Calculated properties

We ran DFT-PBEsol on YGaSi$_{2}$ (P4/mmm, #123) and found that its volume is 17.7 Å³/atom.

When CsRbAlInO$_{4}$ (P2/m, #10) is calculated with DFT-PBEsol, the elastic Debye temperature is 388.5 K.

When Rb$_{2}$KAu$_{3}$Bi$_{2}$ (R$\bar{3}$m, #166) (at p = 1 GPa) is calculated with DFT-HSE06, the calculated smallest direct gap is 1.650 eV.

When V$_{3}$MoN$_{4}$ (P$\bar{6}$m2, #187) is calculated with DFT-HSE06, the elastic constant C33 is 1013 GPa, the elastic constant C44 is 280.6 GPa, the Poisson's ratio (Hill average) is 0.195, the longitudinal speed of sound in a polycrystal is 10.35 km/s, the transverse speed of sound in a polycrystal is 6.368 km/s and the elastic Debye temperature is 1018 K.

When MoFe5 (C2/m) is calculated with DFT-PBEsol, the mean distance from the Fe site to its first shell of neighbours is 2.614 Å.

We ran HISS+SOC on Ge3Si5 (R3m) and found that its calculated smallest direct gap is 1.763 eV.

We ran r2SCAN+SOC on LaCu2Ga3 (P6/mmm) (-1.6% biaxial strain in the (10-10) plane) and found that its volume is 17.0 Å³/atom.

We ran DFT-PBEsol on LaZrPd$_{2}$ (P4/mmm, #123) and found that its formation energy is -0.65 eV/atom.